DFT results

CoCuIn (No. 156) by DFT-PBEsol → magnetic moment per atom 0.48 μB/atom
MgCd3Se2S2 (No. 35), (1,1) superlattice by DFT-PBE → V/N 27.1 Å³ per atom
CdBr2, sheet, two layers, turned 180°, Br over Br by rev-vdW-DF2 → conduction band minimum below the vacuum level 4.38 eV
HfZrSn2S6Se2 (No. 156), (1,1) superlattice by GLLB-SC → electron effective mass 0.61 m0